Simulation summary

CuSeO4·H2O (P-1) / r²SCAN shifted to the HSE06 gap / index of refraction at 589 nm for light polarized 52° from the c-axis: 1.69 / refractive index for 589 nm light polarised at an angle of 31° to the a-axis: 1.75 / index of refraction at 589 nm for light polarized 41° from the c-axis: 1.81
honeycomb layered Na3Co2SbO6 / r²SCAN+U shifted to the HSE06 gap / refractive index n for 589 nm light polarised normal to (001): 1.81 / n_b(589 nm): 1.93 / refractive index along the a axis at 589 nm: 1.93
Cs2H4TeO6 (C2/c) / r²SCAN+rVV10 shifted to the HSE06 gap / refractive index for 589 nm light polarised at an angle of 29° to the a-axis: 1.64 / n_b(589 nm): 1.64 / index of refraction at 589 nm for light polarized 20° from the c-axis: 1.65
LaGdV2O8 (I-4m2) / r²SCAN shifted to the HSE06 gap / index of refraction at 589 nm for light polarized perpendicular to the c-axis: 2.02 / refractive index n_c at 589 nm: 2.19